First-principles data

We ran r2SCAN+rVV10 on the reaction O-H* + HfCl4 → O-HfCl3* + HCl at a full inhibitor layer of acetylacetone (enol) (bound by Hacac + OH* → C5H7O2* + H2O; 2.0 per nm²), less one molecule per cell, on amorphous TiO2 with 4.1 OH per 100 Å² of surface (1.46 nm² supercell) (remark: one patch of a glass that a learned potential made) and found that its reacting H-Cl distance at the transition state is 1.61 Å, its reacting Hf-O distance at the transition state is 2.34 Å, its reacting O-H distance at the transition state is 1.13 Å and its reacting Hf-Cl distance at the transition state is 3.10 Å. When the reaction O(surface) + F2(g) → 2 F(surface) + 1/2 O2(g) on initially bare bixbyite In2O3(111) surface after replacement of 10.1 O/nm² with F (2 F per O replaced) (1.78 nm² surface cell) is calculated with RPBE//r2SCAN+rVV10 (remark: not checked against measurements; a rebuilt layer, which a real surface needn't reach), the mean reaction energy (from zero up to this coverage) is -3.87 eV.